Computed values

* orthorhombic La4N2S3 (space group Pnnm, orthorhombic): r2SCAN with spin–orbit coupling Seebeck coefficient at zero doping and T = 900 K -232 uV/K
* orthorhombic AlCrS3 (space group Cmc21, orthorhombic): r2SCAN+rVV10 and PBEsol+U elastic tensor component C44 8.2 GPa, elastic tensor component C55 47.6 GPa, elastic tensor component C66 15.5 GPa